{"compound": "Nb6VMo5", "space_group": "Immm", "method": "r2SCAN", "plasma frequency [eV]": 4.96, "rms band velocity at the Fermi level [×10⁵ m/s]": 4.97, "resistivity–mean free path product (ρλ) [×10⁻¹⁶ Ω m²]": 10.8, "lowest Drude plasma frequency [eV]": 4.60, "max. plasma freq. [eV]": 5.35, "resistivity scaling figure of merit ρλ for the best axis [×10⁻¹⁶ Ω m²]": 9.40}
{"compound": "LaScRhSi2", "space_group": "I-4m2", "method": "r2SCAN", "plasma frequency [eV]": 3.01, "rms band velocity at the Fermi level [×10⁵ m/s]": 3.47, "resistivity–mean free path product (ρλ) [×10⁻¹⁶ Ω m²]": 20.5, "lowest Drude plasma frequency [eV]": 2.62, "max. plasma freq. [eV]": 3.19, "resistivity scaling figure of merit ρλ for the best axis [×10⁻¹⁶ Ω m²]": 19.4}
{"compound": "MgNbRuIr", "space_group": "F-43m", "method": "r2SCAN", "plasma frequency [eV]": 1.12, "rms band velocity at the Fermi level [×10⁵ m/s]": 5.78, "resistivity–mean free path product (ρλ) [×10⁻¹⁶ Ω m²]": 246}
{"compound": "Mn3CoNi12", "space_group": "P4/mmm", "method": "r2SCAN", "plasma frequency [eV]": 5.24, "rms band velocity at the Fermi level [×10⁵ m/s]": 4.25, "resistivity–mean free path product (ρλ) [×10⁻¹⁶ Ω m²]": 10.5, "lowest Drude plasma frequency [eV]": 4.87, "max. plasma freq. [eV]": 5.42, "resistivity scaling figure of merit ρλ for the best axis [×10⁻¹⁶ Ω m²]": 9.18}